DFT results

TaNbN (P4/nmm), -1.6% axial strain in the [110] direction | DFT-PBEsol | mean transverse strain: 0.484 %
MgZnO2 (C2/m), +3% uniaxial strain along [010], other dimensions held | r2SCAN+D3(BJ)-ATM | energy relative to the unstrained cell: 8.500 meV/atom | uniaxial stress, positive in tension: 9.218 GPa
Si2CGe (R3m), +0.5% uniaxial strain along [0001] | GFN1-xTB (tight binding) | volume: 16.6 Å³/atom
CdHgO₂ (P4/mmm), (001)-plane biaxial strain: -1.5% | DFT-PBE | lattice constant a: 3.392 Å | lattice constant c: 4.963 Å | density: 10.04 g/cm³ | mean distance to the nearest neighbour: 2.398 Å | shortest distance from Cd to its first shell of neighbours: 2.398 Å | longest distance from Cd to its first shell of neighbours: 2.481 Å